Compound	Space group	Theory	Remark	ΔE_mix vs. P-4m2 GaAlSb₂ and P-4m2 InAlSb₂ [meV atom⁻¹]
InGa2Al3Sb6	C2	DFT-r2SCAN	doubtful: it includes the strain energy of another functional's geometry	0.942